Computed values

When wz-AlN:Mg,Si with 16.7% Mg and 16.7% Si as percentages of all cation sites ((0001) film at -1% biaxial strain, one quasi-random Al32Mg8Si8N48 cell, single domain) is calculated with DFT (LDA) (remark: not checked against measurements), the 33 component of the piezoelectric stress tensor e is 1.39 C/m2, the 31 component of the piezoelectric stress tensor e is -0.70 C/m2, the 15 component of the piezoelectric stress tensor e is -0.43 C/m2 and the e31,f piezoelectric coefficient of a substrate-clamped film is -1.13 C/m2. We ran DFT-HSE06 on wurtzite BeO with Mg on 25% of the cation sites (stress-free, one quasi-random Be36Mg12O48 cell, single domain) (remark: not checked against measurements) and found that its 33 component of the piezoelectric stress tensor e is 1.24 C/m2, its 31 component of the piezoelectric stress tensor e is -0.53 C/m2, its 15 component of the piezoelectric stress tensor e is -0.18 C/m2 and its e31,f piezoelectric coefficient of a substrate-clamped film is -0.99 C/m2. When La/F co-substituted polar orthorhombic ZrO2, La at 3.12% of the cation sublattice and F at 1.56% of the anion sublattice (stress-free, one quasi-random Zr31LaO63F cell, single domain, axis 1 the long one and 3 along the polarization as counted from fluorite) is calculated with DFT-r2SCAN (remark: not checked against measurements), the 33 component of the piezoelectric stress tensor e is -1.54 C/m2, the 31 component of the piezoelectric stress tensor e is -2.02 C/m2, the 32 component of the piezoelectric stress tensor e is -1.86 C/m2, the 15 component of the piezoelectric stress tensor e is -0.33 C/m2 and the 24 component of the piezoelectric stress tensor e is 0.74 C/m2. We ran DFT-PBEsol on wurtzite-type ZnO with magnesium substituted on 50% of the cation sites ((0001) film at +1% biaxial strain, one quasi-random Zn24Mg24O48 cell, single domain) (remark: not checked against measurements) and found that its 33 component of the piezoelectric stress tensor e is 1.70 C/m2, its 31 component of the piezoelectric stress tensor e is -0.61 C/m2, its 15 component of the piezoelectric stress tensor e is -0.40 C/m2 and its e31,f piezoelectric coefficient of a substrate-clamped film is -1.72 C/m2. When the polar Pca2₁ phase of ZrO2 with 12.5 cat.% Lu and 12.5 cat.% Ta (stress-free, one quasi-random Zr24Lu4Ta4O64 cell, single domain, axis 1 the long one and 3 along the polarization as counted from fluorite) is calculated with DFT-HSE06 (remark: not checked against measurements), the 33 component of the piezoelectric stress tensor e is -1.52 C/m2, the 31 component of the piezoelectric stress tensor e is -2.44 C/m2, the 32 component of the piezoelectric stress tensor e is -1.82 C/m2, the 15 component of the piezoelectric stress tensor e is -0.39 C/m2 and the 24 component of the piezoelectric stress tensor e is 0.63 C/m2. We ran DFT-r2SCAN on polar o-ZrO2 with 12.5% of the cations replaced by Ce (stress-free, one quasi-random Zr28Ce4O64 cell, single domain, axis 1 the long one and 3 along the polarization as counted from fluorite) (remark: not checked against measurements) and found that its 33 component of the piezoelectric stress tensor e is -1.59 C/m2, its 31 component of the piezoelectric stress tensor e is -1.77 C/m2, its 32 component of the piezoelectric stress tensor e is -1.78 C/m2, its 15 component of the piezoelectric stress tensor e is -0.23 C/m2 and its 24 component of the piezoelectric stress tensor e is 0.73 C/m2. We ran DFT (LDA) on wz-AlN:Ca,Ge with 16.7% Ca and 16.7% Ge as percentages of all cation sites (stress-free, one quasi-random Al32Ca8Ge8N48 cell, single domain) (remark: not checked against measurements) and found that its 33 component of the piezoelectric stress tensor e is 1.33 C/m2, its 31 component of the piezoelectric stress tensor e is -0.60 C/m2, its 15 component of the piezoelectric stress tensor e is -0.40 C/m2 and its e31,f piezoelectric coefficient of a substrate-clamped film is -1.10 C/m2. When wurtzite-type ZnO with beryllium substituted on 25% of the cation sites (stress-free, one quasi-random Zn36Be12O48 cell, single domain) is calculated with DFT-HSE06 (remark: not checked against measurements; functionals disagree widely), the 33 component of the piezoelectric stress tensor e is 0.64 C/m2. We ran DFT-PBEsol on w-Al0.75Sc0.25N with 6.25% O on the anion sublattice and 2.08% compensating vacancies on the cation sublattice ((0001) film at +3% biaxial strain, one quasi-random Al35Sc12N45O3 cell, single domain) (remark: not checked against measurements) and found that its 33 component of the piezoelectric stress tensor e is 3.14 C/m2, its 31 component of the piezoelectric stress tensor e is -0.57 C/m2, its 15 component of the piezoelectric stress tensor e is -0.10 C/m2 and its e31,f piezoelectric coefficient of a substrate-clamped film is -3.02 C/m2. When wurtzite Ga0.75Sc0.25N with La on 16.7% of the cation sites (stress-free, one quasi-random Ga28Sc12La8N48 cell, single domain) is calculated with DFT-HSE06 (remark: not checked against measurements), the 33 component of the piezoelectric stress tensor e is 1.63 C/m2, the 31 component of the piezoelectric stress tensor e is -0.53 C/m2, the 15 component of the piezoelectric stress tensor e is -0.39 C/m2 and the e31,f piezoelectric coefficient of a substrate-clamped film is -1.38 C/m2. We ran DFT-r2SCAN on wurtzite AlN with Zn on 4.17% of the cation sites and O on 4.17% of the anion sites (stress-free, one quasi-random Al46Zn2N46O2 cell, single domain) (remark: not checked against measurements) and found that its 33 component of the piezoelectric stress tensor e is 1.44 C/m2, its 31 component of the piezoelectric stress tensor e is -0.55 C/m2, its 15 component of the piezoelectric stress tensor e is -0.30 C/m2 and its e31,f piezoelectric coefficient of a substrate-clamped film is -0.95 C/m2. We ran DFT-PBEsol on polar orthorhombic (Pca21) ZrO2 with Yb on 12.5% of the cation sites and compensating vacancies on 3.12% of the O sites (stress-free, one quasi-random Zr28Yb4O62 cell, single domain, axis 1 the long one and 3 along the polarization as counted from fluorite) (remark: not checked against measurements; functionals disagree widely) and found that its 33 component of the piezoelectric stress tensor e is -0.41 C/m2.